Simulation summary

crystal	symmetry	case	functional	remark	result
orthorhombic Sc3SiSe2	Immm	(001) surface plane, slab thickness = 11.5 Å	r2SCAN meta-GGA	-	density of states within about 0.2 eV of the Fermi level 0.419 states/eV per atom
orthorhombic HfZrTi2Si8	Pmm2	neutral Ti-site vacancy (site 1 of 2), 48 atoms per supercell	r2SCAN meta-GGA	-	density of states within about 0.4 eV of the Fermi level 0.231 states/eV per atom
PtAgCu5Al	R3m	(11-20) surface, 4.2 Å film	r2SCAN meta-GGA	-	work function 4.6 eV
tetragonal VWPd4	P4/mmm	(101) surface plane, slab thickness = 10.6 Å	r2SCAN meta-GGA	doubtful	density of states within about 0.2 eV of the Fermi level 0.745 states/eV per atom; spin polarisation near the Fermi level -1.07 %; largest spin moment on one atom 1.838 μB
CaMnOS	Cmc21	(100) surface, 3.7 Å film	DFT (PBEsol)	not the ground state; doubtful: the cells may differ in a second way, such as a distortion that only some of them made, so their differences needn't come from the stated change	electron affinity 3.0 eV
monoclinic KNaNb2O6	Pm	Sr substituting for K, 1-in-4 replacement	rMS-RPBEl	doubtful: it includes the strain energy of another functional's geometry	substitution energy -1.9 eV
triclinic In7As6Sb	P1	Te substituting for As (site 5 of 6), 1-in-12 replacement	r2SCAN meta-GGA	-	lattice constant a 4.422 Å; lattice constant b 9.833 Å; lattice constant c 10.79 Å; mean distance from the doped site to its 4 nearest neighbours 2.914 Å; change in volume per atom 2.752 %
orthorhombic Ta2WGe6	C222	(001) surface plane, slab thickness = 20.1 Å	DFT (PBEsol)	-	work function 4.3 eV
orthorhombic La2ScPt4Al3	C222	Hg substituting for Al (4-fold site), 1-in-9 replacement	DFT (PBEsol)	-	lattice constant a 6.054 Å; lattice constant b 6.056 Å; lattice constant c 10.88 Å; mean distance from the doped site to its 4 nearest neighbours 2.865 Å; change in volume per atom 0.816 %
trigonal CaCuIn	P31m	neutral Cu-site vacancy (next to 3 Ca and 6 In), relative to the pure elements, supercell of 27 atoms	DFT (PBEsol)	-	defect formation energy 0.4 eV
MnAg3S4	I-42m	(100) surface, 8.4 Å film	HSE12s	-	net moment 0.2 μB per atom
hexagonal ScV2B6	P6/mmm	(10-10) surface plane, slab thickness = 13.6 Å	DFT (PBEsol)	-	work function 5.4 eV
hexagonal Sc2Co3Ga	P6_3/mmc	(10-10) surface plane, slab thickness = 4.3 Å	r2SCAN meta-GGA	-	work function 3.4 eV
tetragonal BaCaNi2Si2	P4mm	K substituting for Ba, 1-in-4 replacement	r2SCAN+SOC	-	substitution energy 1.2 eV
rhombohedral YRh4Ga2Al	R-3m	(10-10) surface plane, slab thickness = 6.2 Å	HSE06 hybrid DFT	-	calculated band gap 0.0 eV
trigonal BaMnWO6	P312	neutral O-site vacancy, 27 atoms per supercell	r2SCAN meta-GGA	-	calculated widest gap near the Fermi level 1.672 eV; calculated gap between filled and empty levels 1.672 eV
tetragonal Au4Ag5	I4/mmm	-	mBEEF	-	density of states within about 0.2 eV of the Fermi level 0.264 states/eV per atom
TiNb2Mo6	P-1	-	SevenNet-l3i5 (machine-learned potential)	-	bulk modulus 218 GPa
monoclinic NiAu5In4	C2/m	-	DFT (PBEsol)	-	energy of formation -0.2 eV per atom
rhombohedral Hf4Zr3Ti3CuRh	R3m	-	r2SCAN meta-GGA	doubtful: the cell and its end members may not have kept one structure	energy of mixing from Hf4Zr3Ti3Rh2 and Hf4Zr3Ti3Cu2 in the R-3m structure -4.838 meV/atom
rhombohedral GaS	R-3m	Hf substituting for Ga, 1-in-14 replacement	r2SCAN+D3(BJ)-ATM	-	substitution energy 0.8 eV
tetragonal K2Li2SeTe	P4mm	P substituting for Te, 1-in-4 replacement	DFT (PBEsol)	-	net spin moment of the cell 1 μB; largest spin moment on one atom 0.429 μB
tetragonal Hf2Ir2Co2InGa	P-4m2	neutral Ir-site vacancy, 32 atoms per supercell	DFT (PBEsol)	doubtful: the result may have an error that comes from the set-up or the analysis	mean outward shift of the defect site's first shell of neighbours -0.039 Å
hexagonal Hf4GeC2P	P-6m2	-	HSE06 hybrid DFT	doubtful: it includes the strain energy of another functional's geometry	energy of formation -1.1 eV per atom
orthorhombic LaPdIn4	Cmcm	-	HISS	-	calculated band gap 0.0 eV
monoclinic Si	C2/m	(010) surface plane, film thickness: 7.7 Å, termination: H	PET-MAD-S 1.6 (machine-learned potential)	-	surface energy relative to the bulk and H2 molecules 0.207 J/m²
ZnSn3O4	-	isolated sheet	LAK	-	calculated band gap 0.8 eV
FeCu2Al4	I4/mmm	(101) surface, 7.6 Å film	WC	-	work function 4.4 eV
CsCl-type YAl	-	(110) surface plane, slab thickness = 12.6 Å	DFT (PBEsol)	-	calculated band gap 0.0 eV
Y3Cu2Zn4	-	(001)-oriented slab, film thickness ~8 Å, plane indexed on the ordered lattice, Sc replacing the outermost Y atoms	HSE06 hybrid DFT	-	work function 3.6 eV
hexagonal CrSi2	-	Er substituting for Cr, 1-in-9 replacement	DFT (PBEsol)	doubtful	net spin moment of the cell 2.192 μB; largest spin moment on one atom 2.620 μB
VPt5Ni6	Immm	-	PET-OMat-S (machine-learned potential)	-	shear modulus (Hill average) 84.68 GPa; Young's modulus (Hill average) 224.7 GPa; Poisson's ratio (Hill average) 0.327; longitudinal speed of sound in a polycrystal 4.739 km/s; transverse speed of sound in a polycrystal 2.405 km/s; elastic Debye temperature 341.0 K